Calculated properties

α-cristobalite SiO2(101) surface with 4.9 single silanol groups per nm², band of the C-H stretch of CH3 bonded to N (the higher in wavenumber of 2 such; one mode per cell) at the reacting site after the step Zr-O-H* + Hf(NMe2)4 → Zr-O-Hf(NMe2)3* + HNMe2 (earlier: ZrCl4 binds at O-H and loses Cl as HCl, then H2O replaces the grafted group's Cl with OH, releasing HCl (three times)), computational cell 1.6 nm² in area / r²SCAN+rVV10 (remark: the product may have lower forms) / avg. bond length (stretching bonds) 1.098 Å / longitudinal Cartesian force constant between the bonded atoms 28.3 eV/Å²
β-Si3N4(0001) with 6.0 NH2 and 6.0 NH per nm², band of the antisymmetric N-H stretch of weakly hydrogen-bonded NH2 bonded to Hf and Si (one mode per cell) at the reacting site after the step N-Hf(NH2)(NEtMe)2* + NH3 → N-Hf(NH2)2(NEtMe)* + HNEtMe (earlier: Hf(NEtMe)4 binds at N-H and loses NEtMe as HNEtMe, then NH3 replaces the grafted group's NEtMe with NH2, releasing HNEtMe), 1.5 nm² cell / GGA-PBEsol (remark: the product may have lower forms) / avg. bond length (stretching bonds) 1.026 Å
otherwise H-terminated Si(111), band of the antisymmetric Si-Cl stretch of Cl bonded to Si (one mode per cell) at the reacting site after the step SiHCl3(g) → SiHCl2* + Cl* (at two neighbouring top atoms (bare Si and bare Si)), computational cell 1.2 nm² in area / GGA-PBEsol (remark: the product may have lower forms) / avg. bond length (stretching bonds) 2.056 Å
hydroxylated α-Al2O3(0001), with 15.3 bridging OH per nm², band of the O-H stretch of hydrogen-bonded OH bonded to two Al and Zn (the lower in wavenumber of 2 such; one mode per cell) at the reacting site after the step O-SiMe3* + ZnEt2 → O-ZnEt* + SiMe3Et (earlier: SiMe3(NMe2) binds at O-H and loses NMe2 as HNMe2), 1.4 nm² cell / GGA-PBEsol (remark: another conformer than in r2SCAN+rVV10; the product may have lower forms) / avg. bond length (stretching bonds) 0.993 Å
uncovered (0001) face of ruthenium, band of the symmetric C-H stretch of CH2 bonded to C and Ru (one mode per cell) at the reacting site after the step Pt(MeCp)Me3 → C9H15Pt* + H* (Pt(MeCp)Me3 dissociates at a C-H bond of the ring's methyl), computational cell 1.0 nm² in area / r²SCAN+rVV10 (remark: the product may have lower forms) / avg. bond length (stretching bonds) 1.091 Å / longitudinal Cartesian force constant between the bonded atoms 30.6 eV/Å²
amorphous InGaZnO4 with a surface OH density of 6.9 nm⁻², band of the Ga-O stretch of O bonded to Ga and Si (mixed with the Si-O stretch of O bonded to Ga and Si; one mode per cell) at the reacting site before the step O-H* + O-SiH3* → (O)2SiH2* + H2 (earlier: SiH3(NiPr2) binds at O-H and loses NiPr2 as HNiPr2), computational cell 1.2 nm² in area / r²SCAN+rVV10 (remark: one small patch, and a learned potential made the glass) / avg. bond length (stretching bonds) 1.794 Å / longitudinal Cartesian force constant between the bonded atoms 17.7 eV/Å² / contribution of the assigned motion to the band 67 %
HfO2(-111) (monoclinic, clean surface), band of the antisymmetric N-C stretch of CH3 bonded to N (mixed with the rock of CH3 bonded to N; the higher in wavenumber of 2 such; one mode per cell) at the reacting site after the step SiMe2(NMe2)2 → SiMe2(NMe2)* + NMe2*, computational cell 1.3 nm² in area / r²SCAN+rVV10 (remark: the product may have lower forms) / avg. bond length (stretching bonds) 1.448 Å / longitudinal Cartesian force constant between the bonded atoms 19.7 eV/Å² / contribution of the assigned motion to the band 65 %
uncovered (110) face of tungsten, band of the W-C stretch of CH bonded to two C and W (mixed with the symmetric W-C stretch of CH bonded to two C and two W; C-C stretch of CH bonded to two C and W; the lower in wavenumber of 2 such; one mode per cell) at the reacting site after the step RuCp2 → Ru(C5H5)* + C5H5*, computational cell 1.1 nm² in area / r²SCAN+rVV10 (remark: the product may have lower forms) / avg. bond length (stretching bonds) 2.142 Å / longitudinal Cartesian force constant between the bonded atoms 9.2 eV/Å² / contribution of the assigned motion to the band 43 %
ZB ZnS(110) at a coverage of 1 H2S per top-layer Zn (2/3 as H2S*, 1/3 as SH* + H*), band of the S-H stretch of weakly hydrogen-bonded SH2 bonded to Zn (the 3rd highest in wavenumber of 3 such; 2 modes per cell) at the reacting site before the step S-H* + SiMe3(NMe2) → S-SiMe3* + HNMe2, computational cell 1.2 nm² in area / GGA-PBEsol / avg. bond length (stretching bonds) 1.392 Å
Mo(110), with half a layer of O in threefold hollows (2×1), band of the C-H stretch of CH3 bonded to N (the lower in wavenumber of 2 such; one mode per cell) at the reacting site after the step SiMe3(NMe2) → SiMe3* + NMe2*, 1.1 nm² cell / r²SCAN+rVV10 (remark: the product may have lower forms) / avg. bond length (stretching bonds) 1.109 Å / longitudinal Cartesian force constant between the bonded atoms 24.4 eV/Å²
Ir(111) + 1/4 ML O (fcc hollows, 2×2), band of the C-C stretch of CH bonded to two C, Ir and Pt (mixed with the C-C stretch of CH bonded to two C and Pt; bend of CH bonded to two C, Ir and Pt; one mode per cell) at the reacting site after the step Pt(MeCp)Me3 → C9H15Pt* + H* (Pt(MeCp)Me3 dissociates at a C-H bond of the ring's methyl), computational cell 1.0 nm² in area / rev-vdW-DF2 (remark: the product may have lower forms) / avg. bond length (stretching bonds) 1.489 Å
uncovered (111) face of copper, band of the Mo-C stretch of C bonded to Mo and O (one mode per cell) at the reacting site after the step Mo(CO)6 → Mo(CO)5* + CO*, computational cell 0.9 nm² in area / rev-vdW-DF2 (remark: the product may have lower forms) / avg. bond length (stretching bonds) 2.045 Å